compound & symmetry & case & expt. & theory & electron affinity [eV] \\
\hline
CoPSe (0 0 1) surface & Pbca, orthorhombic & film thickness 16.6 Å & - & HLE16 & 5.83 \\
Mg2Cd2S3Te & R3m & (11-20) surface, 10.5 Å film & - & HSE06 & 3.67 \\
Al3InP2Sb2 (11-20) surface & R3m, rhombohedral & film thickness 6.3 Å & - & PBEsol+D3 & 4.76 \\
AuAlS2 & P2/c & (010) surface, 10.6 Å film & - & r2SCAN+rVV10 & 3.79 \\
orthorhombic perovskite BiInO3 (0 1 0) surface & Pna2_1, orthorhombic & film thickness 11.3 Å & - & r2SCAN+D3(BJ) & 2.85 \\
FGeSr (11-20) surface & R-3m, rhombohedral & film thickness 4.1 Å & - & WC & 2.28 \\
ordered Hg0.6Zn0.4Te (1 0 0) surface & Imm2, orthorhombic & film thickness 8.9 Å & - & optB88-vdW & 3.99 \\
BaGeP2 & I-42d & (110) surface, 20.3 Å film & - & LDA & 3.25 \\
AgC2Li (11-20) surface & P-6m2, hexagonal & film thickness 5.6 Å & - & HSE06 & 3.52 \\
ordered Cd0.5Zn0.5O (0 1 0) surface & Pna2_1, orthorhombic & film thickness 3.4 Å & - & HLE16 & 4.56 \\
NbO5V (1 0 0) surface & P4/nmm, tetragonal & film thickness 16.9 Å & - & PBEsol & 5.84 \\
Cu2Se3Si (1 0 0) surface & Cmc2_1, orthorhombic & film thickness 17.2 Å & - & LDA & 3.96 \\
LiAlO2 & I41/amd & (110) surface, 6.9 Å film & - & PBEsol & 2.19 \\
F2O3Te2 & P-1, triclinic & two-dimensional crystal, thickness 1 layer & - & rVV10 & 4.32 \\
PoGa2Se4 & I4/m & (100) surface, 11.3 Å film & - & OFR2 & 4.56 \\
NiAs-type MgSe (10-10) surface & - & film thickness 10.0 Å & - & HISS+SOC & 3.55 \\
S2Se4Zr3 & - & neutral sulfur-on-selenium antisite defect (site 2 of 2) in a sheet, 27-atom simulation cell & - & mBEEF & 5.27 \\
O4SiSr2 (0 1 0) surface & Fddd, orthorhombic & film thickness 12.7 Å & - & HISS & 1.88 \\
BaHOCl & Pnma & (010) surface, 4.8 Å film & - & r²SCAN & 1.00 \\
PbS (0 1 0) surface & P2_1/m, monoclinic & film thickness 8.0 Å & PbS (Fm-3m): electron affinity = 4.6 eV (300 K) & EV93 & 2.83 \\
AgGaS2 & Pna21 & (010) surface, 7.9 Å film & - & HISS & 3.67 \\
In2Sc3Te6 (1 1 0) surface & C2/m, monoclinic & film thickness 11.9 Å & - & HSE06 & 4.58 \\
KGeNO & Pca21 & (100) surface, 8.6 Å film & - & HSE06 & 1.83 \\
ordered In0.6Al0.4P (0 1 0) surface & Cm, monoclinic & film thickness 6.1 Å & - & r²SCAN & 4.68 \\